DFT results

Formula & System & Method & Remark & Result \\
\hline
a-In–Ga–Zn–O with cation ratio In:Ga:Zn = 2:1:3 & In atom (bonded to 6 O; 3.91 Å from the defect) at an O vacancy holding one H (charge +1; as H on metal; the missing O was bonded to 2 In, 1 Ga and 1 Zn; nearest metals Ga at 1.7 Å, In at 2.2 Å, In at 2.5 Å, Zn at 2.5 Å and Ga at 3.2 Å) & r2SCAN meta-GGA & not checked against measurements; a learned potential made the glass; without the cell's charged background, about 0.2 eV higher per unit of positive charge; with the core hole its sign may differ & initial-state ΔBE(In 1s) vs. the In mean in the defect-free film 0.18 eV; In 1s binding energy shift without final-state effects, relative to the same atom in the absence of the defect 0.02 eV \\
clean In$_2$O$_3$(111) (bixbyite, space group Ia-3) & C atom (bonded to 3 H and N; 1.5 Å above the adsorbate-free surface's top heavy atom; one of 2 alike) of intact adsorbed Hf(NEtMe)4, θ = 0.56 nm⁻² & r2SCAN on r2SCAN+rVV10 geometries & - & initial-state Bader charge of C (no core hole) 0.36 e; Bader charge of C with the core hole (hole charge included) -0.81 e; Bader electron gain ΔN of the adsorbate in response to core ionization (overestimates the transferred charge) 0.15; spread of initial-state C 1s binding-energy shifts over like sites (maximum minus minimum) 0.15 eV \\
amorphous Ga-Zn-O with Ga:Zn = 1:1 & Zn atom (bonded to 4 O; 2.89 Å from the defect) at an O vacancy (charge 0; the missing O was bonded to 1 Ga and 2 Zn; nearest metals Ga at 1.5 Å, Zn at 1.6 Å, Zn at 1.8 Å, Zn at 2.9 Å and Zn at 3.8 Å) & r2SCAN meta-GGA & not checked against measurements; a learned potential made the glass; with the core hole its sign may differ & initial-state ΔBE(Zn 1s) vs. the Zn mean in the defect-free film 0.09 eV; Zn 1s binding energy shift without final-state effects, relative to the same atom in the absence of the defect -0.01 eV \\
amorphous Ga-Zn-O with Ga:Zn = 1:2 & Ga atom (with a share of the trapped electrons; neighbours O at 1.89, 1.96 and 1.97 Å; nearest metal Zn at 2.41 Å; 5.71 Å from the defect) at interstitial H (charge -1; as a hydroxyl; nearest metals Zn at 2.2 Å, Zn at 2.4 Å, Zn at 2.4 Å, Zn at 2.5 Å and Zn at 2.6 Å) & r2SCAN meta-GGA & not checked against measurements; a learned potential made the glass; metals trap two of the electrons, and in HSE06 such forms are almost never as stable as charge +1; includes a lasting rearrangement of the glass; without the cell's charged background, about 0.2 eV higher per unit of positive charge; with the core hole its sign may differ & initial-state ΔBE(Ga 1s) vs. the Ga mean in the defect-free film -0.06 eV; Ga 1s binding energy shift without final-state effects, relative to the same atom in the absence of the defect -0.55 eV \\
amorphous Ga-Zn-O with Ga:Zn = 1:5 & Zn atom (neighbours O at 1.93, 1.99 and 2.13 Å; H at 1.61 Å; nearest metal Ga at 2.69 Å; 1.61 Å from the defect) at an O vacancy holding one H (charge -1; as H on metal; the missing O was bonded to 1 Ga and 3 Zn; nearest metals Ga at 1.6 Å, Zn at 1.8 Å, Zn at 2.1 Å, Zn at 2.7 Å and Ga at 3.2 Å) & r2SCAN ΔSCF & not checked against measurements; a learned potential made the glass; metals trap two of the electrons, and in HSE06 such forms are almost never as stable as charge +1; without the cell's charged background, about 0.2 eV higher per unit of positive charge & XPS chemical shift ΔE$_b$ of the Zn 2p level relative to its mean in the defect-free film 0.38 eV \\
interstitial Co in amorphous Al$_3$O$_3$N & +3 charge state, Fermi level at the middle of the gap, averaged over supercells using the most stable site in each & DD-PBE0 on r2SCAN geometries & not checked against measurements; a learned potential made the glass & solution energy with a gas-phase Co atom as reference -0.71 eV \\
stepped Ta(110) surface with a single W adatom at a close-packed step & - & transition-state theory on RPBE with PBEsol's prefactor & the same calculation in r2SCAN+rVV10 missed its lab check on barriers & hop frequency per pathway on the terrace at 25 °C 1.5 s⁻¹; hop frequency per pathway on the terrace at 100 °C 400 s⁻¹; hop frequency per pathway on the terrace at 250 °C 240000 s⁻¹; hop frequency per pathway on the terrace at 400 °C 8.4e+06 s⁻¹ \\
an extra Ga atom in amorphous Hf41Si11N48 & relaxed from the largest voids, mean over sites & PBEsol on r2SCAN geometries & not checked against measurements; a learned potential made the glass & dissolution energy relative to bulk Ga 0.67 eV \\
silicon & C$_\text{Si}$–Te$_\text{Si}$, charge +1, spin 1/2, about C3v symmetry, nucleus: Si with 4 Si at 2.35 to 2.36 Å, 3.35 Å from the atom with the most spin, mean of 3 alike & PBEsol on HSE06 geometries & sensitive to the k-mesh & net unpaired spin inside the atomic Voronoi polyhedron 0.025 electrons \\
reaction SiH3N(CH3)2* → N(CH3)2* + SiH3* on Si-terminated PtSi(011) (axes b < a < c) precovered with 3.8 CH3 per nm² & periodic surface cell of 1.58 square nanometres & RPBE//rev-vdW-DF2 & - & change in transition-state energy from the clean surface, with both energies relative to the gas 0.56 eV \\
a-InGaZnO$_4$ & reaction In-O + HCl → In-Cl + H-O of one molecule with one In-O bond, representative site with a 2.09 Å In–O bond, target In bound to 5 O, leaving O bound to 1 Ga, 1 Zn and 1 In inclined at 102° and 137° to the bond & r2SCAN+rVV10 & a learned potential made the glass; the molecule falls apart with no barrier; the attacked bond doesn't fully break & theoretical cell bandgap at the Γ point after the reaction 1.18 eV \\
F in-diffusion at Sc-terminated ScSi(010) & c < a < b setting, F overlayer of 5.2 nm⁻² (3/cell), least-bound adatom moving from its lowest-energy surface site to its lowest-energy site at depth ≤ 2.15 Å, the rest remaining on the surface & rev-vdW-DF2 + harmonic transition-state theory & not checked against measurements; a lower route may have been missed; the saddle leads to a state with another adatom moved & log₁₀(k/s⁻¹) at 200 °C -19.4; log₁₀(k/s⁻¹) at 300 °C -13.9; log₁₀(k/s⁻¹) at 400 °C -10.1 \\